First-principles data

vdW-DF3-opt2 run on PtSnHfSe6 (R3, No. 146), (0001)-plane biaxial strain: +1.2% finished: volume per atom = 24.7 Å^3/atom
DFT-PBEsol run on K3FrI4 (Cmmm, No. 65) finished: frequency of the lowest Γ-point optical mode (negative values denote imaginary frequencies) = 23.09 cm^-1, ε_∞ (isotropic average) = 2.967, mean long-wavelength refractive index = 1.722
rMS-RPBEl run on Ru2LaAgGe2 (P4mm, No. 99) finished: enthalpy of formation = -0.47 eV per atom
DFT-r2SCAN run on Na2KCsSe2 (P4mm, No. 99) finished: effective mass of electrons = 0.28 m0
DFT-PBEsol run on BiLu2AsO8 (C2, No. 5), (001)-plane biaxial strain: +1.2% (remark: doubtful: the cells may differ in a second way, such as a distortion that only some of them made, so their differences needn't come from the stated change) finished: static ε_r = 19.4
PET-OMat-S (machine-learned potential) run on CuHfGe (P63/mmc, No. 194) finished: enthalpy of formation = -0.44 eV per atom
DFT-r2SCAN run on Al3Rh2Nb (P4/mmm, No. 123), (001)-plane biaxial strain: +1% finished: strain component in the direction normal to (001) = -1.067 %
DFT-r2SCAN run on Al2GaAs2Sb (I-4m2, No. 119) finished: effective mass of electrons = 0.20 m0
AM05 run on VMgO3 (Cmcm, No. 63), -3% uniaxial deformation along [001] finished: largest atomic spin magnetic moment = 0.973 μ_B
DFT-r2SCAN run on Ga2La6NO (Fm-3m, No. 225) finished: Hill shear modulus = 42.35 GPa, VRH Young's modulus = 106.2 GPa, elastic tensor component C11 = 140.7 GPa, elastic tensor component C12 = 37.18 GPa, elastic tensor component C44 = 37.04 GPa, Voigt-Reuss-Hill Poisson ratio ν_VRH = 0.253
r2SCAN+D3(BJ)-ATM run on ScYLi2Se2S2 (P2/m, No. 10) finished: volume per atom = 20.2 Å^3/atom
DFT-HSE06 run on GaInB2As4 (Amm2, No. 38), constrained to the InGaB2P4 lattice finished: frequency of the lowest Γ-point optical mode (negative values denote imaginary frequencies) = 14.10 cm^-1
MS-B86bl run on KSe4S4 (I-4, No. 82) (remark: doubtful: the cell and its end members may not have kept one structure) finished: energy relative to the composition-weighted average of KS8 and KSe8 in their I-4m2 forms = 25.03 meV atom⁻¹
PET-MAD-S 1.6 (machine-learned potential) run on SnCdCu2Te4 (I-42m, No. 121), +0.75% uniaxial deformation along [100] finished: frequency of the lowest Γ-point optical mode (negative values denote imaginary frequencies) = 45.78 cm^-1
r2SCAN+SOC run on MoW4 (P-1, No. 2) finished: volume per atom = 15.9 Å^3/atom
DFT (LDA) run on Al4PAs3 (Pm) finished: calculated band gap E_g = 1.53 eV